First-principles data

* Ru(0001)-(2×2) with 0.25 ML of O in hcp sites, surface O atom (bonded to 3 Ru, and to Ti of the adsorbate; 0.4 Å above the adsorbate-free surface's top heavy atom) beside intact adsorbed TiBr4, surface coverage 0.99 nm⁻²: r2SCAN+rVV10 (remark: partly dissociated, with a bond stretched by over 18%; at best metastable, as a reacted form is lower; a bond of the surface opens) shortest O-Ru bond distance 2.18 Å, d_max(O–Ru) 2.21 Å, substrate–adsorbate bond distance d(O–Ti) 1.82 Å